Calculated properties

transition-state theory on optB88-vdW//r²SCAN+rVV10 run on amorphous HfO2 with 6.7 OH per 100 Å² of surface, tricarbonyl(trimethylenemethane)ruthenium adsorbed on a full inhibitor layer of butylphosphonic acid (bound by BuPO3H2 + OH* → PC4H10O3* + H2O; 3.3 per nm²), less one molecule per cell,, 1.19 nm² cell (remark: not checked against measurements; one patch of a glass that a learned potential made; with estimated vibrations) finished: Arrhenius activation energy of molecular desorption at 250 °C = 1.00 eV, log10 k_des (k_des in s⁻¹) for desorption of the intact molecule at 150 °C = 5.7, log10 k_des (k_des in s⁻¹) for desorption of the intact molecule at 250 °C = 8.0, log10 k_des (k_des in s⁻¹) for desorption of the intact molecule at 350 °C = 9.5
LAK on r²SCAN geometries run on Ti-substituted InGaZnO4 (R3m, 11.1% of the Zn sublattice, 1.4×10²¹ cm⁻³), crystal with Ga and Zn in separate layers, periodic array of neutral dopants, at the undoped r2SCAN lattice, no spin-orbit coupling (remark: the same calculation in HSE06 missed its lab check) finished: computed carrier-induced bandgap shift at matched electron density (undoped host, uniform neutralising background) = 0.017 eV, absorption-edge blueshift for the pristine host with as many added electrons and a uniform compensating background = 1.343 eV, optical effective mass of the undoped host with the same number of electrons added in a jellium background = 0.465 m₀, unscreened plasma energy ħω_p of the undoped host at the same electron density in jellium = 2.01 eV